With DFT-r2SCAN, we obtain for an Ag_Co center in D019 MoCo₃ (substitution level 1/18) a substitution energy of 1.9 eV. With r2SCAN+SOC, we obtain for a neutral V_P center (next to 3 Pt) in La₂PtPdP₂ (P-6m2, hexagonal) (24 atoms per supercell, pure elements as reference) (remark: doubtful: it includes the strain energy of another functional's geometry) a formation energy of 3.4 eV. With DFT-r2SCAN, we obtain for a neutral Pb vacancy (site 2 of 2) in PbCd2Te3 (P1) (36-atom cell, from the pure elements) a formation energy of 2.4 eV. With DFT (LDA), we obtain for an I_S center (site 2 of 3) in NaScP₂S₆ (Fdd2, orthorhombic) (substitution level 1/24) a net spin moment of the cell of 1 μB and a largest spin moment on one atom of 0.309 μB. With GAM, we obtain for Pt₂NiCuAl₄ (P4mm, tetragonal) a density of states within about 0.4 eV of the Fermi level of 0.325 states/eV per atom. With r2SCAN+rVV10, we obtain for CdHgTe₂(11-20) surface (P3m1, trigonal) (t_film = 11.5 Å) (remark: doubtful: it includes the strain energy of another functional's geometry) a surface energy of 0.3 J/m². With MACE-MPA-0 (machine-learned potential), we obtain for Ca3Zn4 (Immm) a formation energy of -0.3 eV per atom. Calculations on Fe substituting for Cu in PtCu3 (Pm-3m) (1 in 24) with r2SCAN+rVV10 yield a density of states within about 0.4 eV of the Fermi level of 0.399 states/eV per atom, a spin polarisation near the Fermi level of -13.19 %, a net spin moment of the cell of 4.265 μB and a largest spin moment on one atom of 3.457 μB. Calculations on a (110)-oriented slab of TiNb (~10 Å thick, outermost Nb replaced by Al) with HSE12s yield a work function of 4.2 eV. Calculations on LaAu₂GaSi(100) surface (P4/nmm, tetragonal) (t_film = 6.5 Å) with DFT-r2SCAN yield a surface energy of 1.2 J/m². With MACE-MPA-0 (machine-learned potential), we obtain for BaSrPdGa (R3m, rhombohedral) a formation energy of -0.5 eV per atom. Calculations on Tl₂ZrBr₆ (R-3, rhombohedral) with r2SCAN+rVV10 yield a formation energy of -1.6 eV per atom.